formula	functional	remark	thermochemical threshold Eth(0 K) [eV]
gas-phase ion-pair formation e⁻ + SiH3(NEtMe) → SiH3⁻ + NEtMe⁺ (rearranged) + e⁻	r2SCAN-D4//ωB97X-D3(BJ)	not checked against measurements	7.50
the gas-phase dissociative electron attachment e⁻ + RhOBr → RhO + Br⁻	ωB97M-V//ωB97X-D3(BJ)	not checked against measurements	-0.59